## Zr6PtSe2 (#189)
DFT (r2SCAN) results
shear modulus: 63.2 GPa
E-modulus: 163 GPa
Poisson ratio: 0.29
mass per unit volume: 8.23 g cm⁻³
bulk modulus under hydrostatic loading: 131 GPa
universal anisotropic index: 0.03

## ZrFeCoSi2 (#119)
DFT (r2SCAN) results
net magnetic moment μ: 0.00 μB per atom

## Ti2MnNiIr2Ga2 (#115)
DFT (r2SCAN) results
C_abs/V of a small sphere in water (400–700 nm): 9.6 μm²/μm³
C_abs/V of a small sphere in water (700–1350 nm): 3.5 μm²/μm³

## meisserite (Na5UO2(HSO4)(SO4)3·H2O)
DFT (r2SCAN) results
E_form: -1.92 eV atom⁻¹

## Na2S4O6·2H2O (#5)
DFT (r2SCAN) results
elastic constant C11: 30.0 GPa
elastic constant C12: 10.3 GPa
elastic constant C13: 19.2 GPa
elastic constant C22: 37.3 GPa
elastic constant C23: 13.4 GPa
elastic constant C33: 48.0 GPa

## Ca2Bi (#139)
r2SCAN+rVV10 results
in-plane (ab) hole effective mass: 1.3 m_e
c-axis hole mass m_h,c: 1.9 m_e

## Sc4IrPt5 (#12)
DFT (r2SCAN) results
E_form: -1.14 eV atom⁻¹

## Mg2In12Sn5 (#12)
DFT (r2SCAN) results
E_form: 0.04 eV atom⁻¹

## Sc4Ag3Sn (#123)
DFT (r2SCAN) results
CIELAB lightness: 72
CIELAB a*: 0.00
CIELAB yellow-blue coordinate b*: 5
C*: 5

## Y2AgZn4Ga3 (#115)
DFT (r2SCAN) results
average net Bader charge per Y atom: 1.69 e
average net Bader charge per Ag atom: -0.61 e
average net Bader charge per Zn atom: -0.29 e
average net Bader charge per Ga atom: -0.54 e

## KReH2Cl8 (#2)
hybrid DFT (HSE06) results
theoretical VBM–CBM gap: 1.25 eV

## La3Ru2 (#167)
DFT (r2SCAN) results
V_zz at the La nucleus: 3.19 ×10²¹ V/m²
EFG asymmetry parameter η at the La site: 0.28
unsigned quadrupole coupling constant (QCC) of La: 15.9 MHz
maximum lanthanum nuclear quadrupole resonance (NQR) frequency: 3.38 MHz
V_zz at the Ru nucleus: -5.97 ×10²¹ V/m²
EFG asymmetry parameter η at the Ru site: 0.00

## Nb3SIBr3Cl3 (P3m1)
r2SCAN+rVV10 results
volume: 25.0 Å3/atom

## Ca2NiCoO6 (I4/m)
r2SCAN+U results
plasma frequency: 2.40 eV
square root of the mean-square Fermi velocity: 3.62 ×10⁵ m/s
product of electrical resistivity ρ and carrier mean free path λ: 34.0 ×10⁻¹⁶ Ω m²
lowest plasma frequency ω_p: 1.72 eV
maximum plasma frequency: 3.37 eV
best-axis ρλ: 20.7 ×10⁻¹⁶ Ω m²

## C7H5KOS (#15)
r2SCAN+rVV10 results
bulk modulus B: 15 GPa

## RbTi2SbO6 (#15)
DFT (r2SCAN) results
V_zz at the Rb nucleus: 4.16 ×10²¹ V/m²
EFG asymmetry parameter η at the Rb site: 0.16
unsigned quadrupole coupling constant (QCC) of Rb: 13.4 MHz
maximum rubidium nuclear quadrupole resonance (NQR) frequency: 6.74 MHz
V_zz at the Ti nucleus: -4.13 ×10²¹ V/m²
EFG asymmetry parameter η at the Ti site: 0.32

## CaHAt2 (#2)
r2SCAN+rVV10 results
energy above the hull (EAH): 22 meV/atom
mass per unit volume: 5.42 g cm⁻³
heat of formation with spin-orbit effects included: -1.053 eV atom⁻¹

## CaMg3Au4 (#123)
DFT (r2SCAN) results
optical reflectivity R at 450 nm: 85 %
optical reflectivity R at 550 nm: 85 %
optical reflectivity R at 633 nm: 82 %
optical reflectivity R at 650 nm: 81 %

## Y2ScB6 (#55)
DFT (r2SCAN) results
E_form: -0.63 eV atom⁻¹

## CsLiPuBr5 (#15)
r2SCAN+rVV10 shifted to the HSE06 gap results
refractive index at 589 nm for light polarized at 16° to a: 1.70
589 nm refractive index for polarization 36° off the c-axis: 1.71
RI at 589 nm (along b): 1.71

## RbKV2O6 (#15)
DFT (r2SCAN) results
average electron effective mass: 5.60 m_e

## Ni2IrSn4 (#12)
DFT (r2SCAN) results
elastic constant C11: 211 GPa
elastic constant C12: 84.0 GPa
elastic constant C13: 87.3 GPa
elastic constant C22: 183 GPa
elastic constant C23: 103 GPa
elastic constant C33: 178 GPa

## ScNiPt2 (#139)
DFT (r2SCAN) results
average net Bader charge per Sc atom: 1.67 e
average net Bader charge per Ni atom: 0.10 e
average net Bader charge per Pt atom: -0.89 e

## UTa3O10 (#70)
hybrid DFT (HSE06) results
theoretical minimum direct band gap: 3.26 eV